beta-carborundum, W_Si defect, 3C polytype, charge 0, spin 1, about Td symmetry, nucleus: C with 3 Si at 1.87 Å and 1 W at 2.03 Å, 2.03 Å from the atom with the most spin, mean of 4 alike by DD-PBE0 on HSE06 geometries => carbon-13 contact hyperfine coupling -13.0 MHz, ¹³C anisotropic hyperfine parameter b (A∥ = a + 2b) -0.14 MHz, site spin magnetisation (Voronoi-cell integration) 0.052 electrons
cubic diamond (carbon), Au_C defect, charge -2, spin 1/2, about Cs symmetry, nucleus: C with 4 C at 1.52 to 1.55 Å, 2.32 Å from the atom with the most spin, mean of 2 alike by DD-PBE0 on HSE06 geometries => carbon-13 contact hyperfine coupling 32.2 MHz, ¹³C anisotropic hyperfine parameter b (A∥ = a + 2b) 2.87 MHz, site spin magnetisation (Voronoi-cell integration) 0.025 electrons